Simulation summary

crystal	space group	system	theory	remark	result
a-InGaZnO (In:Ga:Zn = 3:1:1)	-	O atom (neighbours Ga at 1.92 Å (which has 5 O), In at 2.08 Å (4 O), Zn at 2.09 Å (5 O), In at 2.22 Å (6 O)), pristine structure from quench run 8	r2SCAN ΔSCF	not checked against measurements; a learned potential made the glass	oxygen 1s core-level binding energy minus its mean value in the film without defects 0.61 eV
amorphous Ga2O3	-	O atom (of those within 4 Å) whose 1s level changes most at an O vacancy (charge 0)	LAK ΔSCF on r2SCAN geometries	not checked against measurements; a learned potential made the glass; some sites include a lasting rearrangement of the glass	ΔEB(O 1s) relative to the O average in the defect-free film (mean of 33 sites) 0.04 eV; O 1s BE shift vs. the defect-free film's O mean (lowest of 33 sites) -0.89 eV; ΔBE(O 1s) relative to the O mean in the defect-free film (max of 33 sites) 0.75 eV; O 1s XPS BE shift variability between sites (1 SD, n = 33) 0.51 eV; O 1s core-level shift (CLS) averaged over the 28 sites with 3 Ga as bonded neighbours and referenced to the mean O binding energy in the defect-free film 0.07 eV
β-phase Ga2O3(-201) with an amorphous Al2O3 overlayer	-	O atom (bonded to 3 Al at 1.78 to 1.93 Å; 2.3 Å from the defect's centre; 4.6 Å into the amorphous Al2O3 from the other interface) at an O vacancy (charge 0; 5.4 Å into the amorphous Al2O3 from the interface) in a stack	r2SCAN ΔSCF on HSE06 geometries	atoms' shifts narrowly missed their lab check; one small model of the interface; the glass has partly ordered; includes this model's interface dipole	core-level O 1s binding-energy shift relative to the mean line inside the β-Ga2O3 without the defect -0.52 eV
α-cristobalite-type SiO2(101) with 4.9 CH3/nm² attached to surface silicon atoms	-	O atom (in O4Ru; bonded to Ru; one of 2 alike) of reacted RuO4 (turned into CH3O4Ru (with CH3 from the slab, on Si)), surface concentration Γ = 0.61 nm⁻²	PBEsol ΔSCF on r2SCAN+rVV10 geometries	not checked against measurements; other products may be lower; less sure, as electrons probably drifted into a level that the hole pulls down	O 1s core-level shift (CLS) from the line of O bound to Ru in gas-phase RuO4 -2.48 eV
amorphous Ga-Zn oxide (Ga:Zn = 5:1)	-	O atom (of a hydroxyl; neighbours Ga at 2.03 Å (which has 5 O), Zn at 2.09 Å (5 O), Ga at 2.10 Å (4 O); H at 1.009 Å; 1.01 Å from the defect) at interstitial H (charge -1; as a hydroxyl; nearest metals Ga at 2.3 Å, Ga at 2.4 Å, Ga at 2.4 Å, Zn at 2.7 Å and Ga at 3.1 Å)	r2SCAN ΔSCF	a learned potential made the glass; metals trap two of the electrons; includes a lasting rearrangement of the glass; without the cell's charged background, about 0.2 eV higher per unit of positive charge	oxygen 1s core-level binding energy minus its mean value in the film without defects 0.78 eV
bare monoclinic-phase ZrO2 (-111) substrate	-	O atom (in C3H9OSi; bonded to Si, and to Zr of the surface) of reacted SiMe3(OH) (split into C3H9OSi (on Zr) and H (on O)), surface concentration Γ = 0.75 nm⁻²	PBEsol ΔSCF on r2SCAN+rVV10 geometries	not checked against measurements; other products may be lower	core-level O 1s binding-energy shift (relative to O bonded to H and Si in gaseous SiMe3(OH)) -2.87 eV
4H-carborundum	-	O_C–Al_Si pair, 4H polytype, charge -1, on the Si site with 4 C at 1.88 to 1.89 Å and the C site with 4 Si at 1.88 to 1.90 Å, atom: O with 2 Si at 1.71 to 1.75 Å and 1 Al at 1.91 Å, part of the defect	PBEsol ΔSCF on r2SCAN geometries	such values missed their lab check	O 1s binding energy minus that of oxygen substituting for carbon in charge state +2 -2.52 eV
alpha-quartz GeO2	P3121	vacancy of Ge next to a vacancy of O, charge -2, atom: O with 1 Ge at 1.68 Å, 2.0 Å from the defect	r2SCAN ΔSCF	such values missed their lab check; an unsure alignment	O 1s core-level binding energy shift from the defect-free crystal -3.70 eV; O 1s BE shift due to initial-state effects, relative to the perfect lattice -3.28 eV